DFT results

Calculations on CsKEu2I6 (Amm2, No. 38) with r²SCAN+rVV10 yield an electron mass (along a) of 0.41 m_e, an electron mass (along b) of 0.48 m_e and an electron mass (along c) of 2.2 m_e.

Calculations on Au(AsF6)F (Imma, No. 74) with r2SCAN yield an electron mass (along a) of 1.5 m_e, an electron mass (along b) of 11 m_e and an electron mass (along c) of 33 m_e.

With r2SCAN, we obtain for Ba2Ta2O7 (C2/m, No. 12) an electron mass (at 9° from the normal to the ab plane) of 0.51 m_e, an electron mass (along b) of 0.57 m_e and an electron mass (at 9° from a) of 0.58 m_e.

With r²SCAN+rVV10, we obtain for Li2TlI2Br (P-4m2, No. 115) an electron mass (in the ab plane) of 0.43 m_e and an electron mass (along c) of 0.80 m_e.

With r²SCAN+rVV10, we obtain for C20H18Cl4N8Pd2 (P-1) an electron mass (at 3° from b) of 5.6 m_e and an electron mass (at 19° from a) of 22 m_e.

With r²SCAN+rVV10, we obtain for KLiNpBr5 (C2/c, No. 15) an electron mass (along c) of 34 m_e.

Calculations on Hg2Mo2TeO9 (P21/c, No. 14) with r2SCAN yield an electron mass (along b) of 3.7 m_e, an electron mass (at 18° from the normal to the bc plane) of 11 m_e and an electron mass (at 18° from c) of 17 m_e.

With r²SCAN+rVV10, we obtain for CaGa6Se10 (C2) an electron mass (at 24° from the normal to the ab plane) of 0.21 m_e, an electron mass (along b) of 0.22 m_e and an electron mass (at 11° from [101]) of 0.23 m_e.

Calculations on Ba(N3)Br (P21/m, No. 11) with r2SCAN yield an electron mass (at 5° from a) of 0.63 m_e, an electron mass (along b) of 1.0 m_e and an electron mass (at 5° from the normal to the ab plane) of 2.0 m_e.

Calculations on CsCuPuTe3 (Cmcm, No. 63) with r²SCAN+rVV10 yield an electron mass (along a) of 3.7 m_e and an electron mass (along c) of 7.5 m_e.

Calculations on Rb3TcH8 (I-42m) with r2SCAN yield an electron mass (in the ab plane) of 2.5 m_e and an electron mass (along c) of 1.0 m_e.

With r²SCAN+U, we obtain for vanadomalayaite (CaVSiO5) an electron mass (along c) of 0.72 m_e and an electron mass (normal to the bc plane) of 12 m_e.

With r²SCAN+U, we obtain for CuMn2(PO4)3 (P-1, No. 2) an electron mass (along [1−10]) of 1.9 m_e, an electron mass (at 14° from [101]) of 29 m_e and an electron mass (at 11° from [01−1]) of 50 m_e.

Calculations on Cs2PaF7 (C2/c, No. 15) with r2SCAN yield an electron mass (along c) of 18 m_e.

With r2SCAN, we obtain for Na2HoMoO4(PO4) (Ibca, No. 73) an electron mass (along a) of 2.6 m_e, an electron mass (along c) of 4.1 m_e and an electron mass (along b) of 41 m_e.

Calculations on LiLuTeS (P3m1, No. 156) with r²SCAN+rVV10 yield an electron mass (in the ab plane) of 0.54 m_e and an electron mass (along c) of 5.5 m_e.